With HSE06, we obtain for FePtNi (I4mm) (remark: doubtful: it relaxed to a cell whose proportions differ from the given one's by over 8%) a transverse sound velocity vt of the polycrystalline aggregate of 2.560 km s⁻¹ and a Debye temperature from elastic constants of 361.3 K.
With HSE06, we obtain for Al1 Eu1 Sr2 (P4mm) a transverse sound velocity vt of the polycrystalline aggregate of 1.926 km s⁻¹ and a Debye temperature from elastic constants of 182.3 K.
Calculations on Ag1 Au1 C2 Ir2 Y4 (I4/mmm) with PBEsol yield a transverse sound velocity vt of the polycrystalline aggregate of 2.579 km s⁻¹ and a Debye temperature from elastic constants of 322.2 K.
Calculations on Cu4 Ga2 Ni1 Pt5 (C2/m) with MACE-MPA-0 (machine-learned potential) yield a transverse sound velocity vt of the polycrystalline aggregate of 2.102 km s⁻¹ and a Debye temperature from elastic constants of 293.2 K.
Calculations on Cd1 Hg4 S1 Se1 Te3 (Cm) with Stillinger-Weber (force field) yield a transverse sound velocity vt of the polycrystalline aggregate of 1.537 km s⁻¹ and a Debye temperature from elastic constants of 164.0 K.
Calculations on As2 Cu2 K1 Na3 (Pm) with PET-OMat-S (machine-learned potential) yield a transverse sound velocity vt of the polycrystalline aggregate of 2.008 km s⁻¹ and a Debye temperature from elastic constants of 233.6 K.
Calculations on K2 Li2 Se1 Te1 (Pmc2_1) with PET-OMAD-S (machine-learned potential) yield a transverse sound velocity vt of the polycrystalline aggregate of 2.073 km s⁻¹ and a Debye temperature from elastic constants of 232.2 K.
Calculations on Hf1 N4 Ta4 Zr3 (I4mm) with PET-OMat-S (machine-learned potential) yield a transverse sound velocity vt of the polycrystalline aggregate of 2.922 km s⁻¹ and a Debye temperature from elastic constants of 398.1 K.
Calculations on KCdSbBr5Cl (P1) with PET-OMAD-S (machine-learned potential) yield a transverse sound velocity vt of the polycrystalline aggregate of 1.114 km s⁻¹ and a Debye temperature from elastic constants of 114.5 K.
With PBEsol, we obtain for Sr2TiO4 (strontium orthotitanate) (Pbam) a transverse sound velocity vt of the polycrystalline aggregate of 3.561 km s⁻¹ and a Debye temperature from elastic constants of 495.7 K.
With PBEsol, we obtain for Pb3S2Cl2 (C2/m) a transverse sound velocity vt of the polycrystalline aggregate of 1.192 km s⁻¹ and a Debye temperature from elastic constants of 126.7 K.
With r²SCAN, we obtain for ordered In0.8Al0.2P (I-4m2) a transverse sound velocity vt of the polycrystalline aggregate of 2.940 km s⁻¹ and a Debye temperature from elastic constants of 335.4 K.
Calculations on As3 Ga3 In1 N1 (Pm) with PBEsol yield a transverse sound velocity vt of the polycrystalline aggregate of 2.678 km s⁻¹ and a Debye temperature from elastic constants of 324.4 K.
With PBEsol, we obtain for Sr4Li3AgAs4 (Imm2) a transverse sound velocity vt of the polycrystalline aggregate of 2.767 km s⁻¹ and a Debye temperature from elastic constants of 318.3 K.
With PBEsol, we obtain for Rb4Li4Te3Se (I4mm) a transverse sound velocity vt of the polycrystalline aggregate of 1.756 km s⁻¹ and a Debye temperature from elastic constants of 186.9 K.
Calculations on Al1 Cu3 Ga2 S6 (C2/m) with PBEsol yield a transverse sound velocity vt of the polycrystalline aggregate of 2.304 km s⁻¹ and a Debye temperature from elastic constants of 291.4 K.
Calculations on Ag1 Al6 Cu1 Ni4 (C2/m) with PET-OMat-S (machine-learned potential) yield a transverse sound velocity vt of the polycrystalline aggregate of 3.036 km s⁻¹ and a Debye temperature from elastic constants of 431.7 K.
With MACE-MPA-0 (machine-learned potential), we obtain for As3 Ge1 Sb1 Si1 Zn2 (P1) a transverse sound velocity vt of the polycrystalline aggregate of 2.343 km s⁻¹ and a Debye temperature from elastic constants of 269.7 K.
With r2SCAN+rVV10, we obtain for Ba1 Br2 Cl2 In2 (C2/m) a transverse sound velocity vt of the polycrystalline aggregate of 1.086 km s⁻¹ and a Debye temperature from elastic constants of 110.3 K.
Calculations on Al1 As2 B3 N1 P1 (Cm) with HSE06 yield a transverse sound velocity vt of the polycrystalline aggregate of 5.168 km s⁻¹ and a Debye temperature from elastic constants of 729.1 K.
Calculations on Bi3SbO2Te4 (Cm) with PBEsol yield a transverse sound velocity vt of the polycrystalline aggregate of 1.365 km s⁻¹ and a Debye temperature from elastic constants of 150.0 K.